Ta2H in C2/m by r2SCAN → calculated band gap 0.00 eV
monoclinic YO(OH) by r2SCAN+rVV10 → calculated band gap 4.72 eV
Cs₂Mn₇As₄Te₂ in Pmm2 by r2SCAN+rVV10 → calculated band gap 0.64 eV
Na₂ZrSi₂O₇ in P1̄ by HSE06 → calculated band gap 6.60 eV
Tl₃TaS₄ in I4̄3m by HSE06 with spin-orbit coupling → calculated band gap 2.68 eV; vs expt.: optical gap 2.6 eV (optical transmittance edge)
Rb₂NbVBr₆ in P3̄m1 by HSE06 → calculated band gap 2.75 eV
Cs2AgNbS4 in I-4 by HSE06 → calculated band gap 2.27 eV
MnTa3O6 in P63/mcm by PBE → calculated band gap 0.00 eV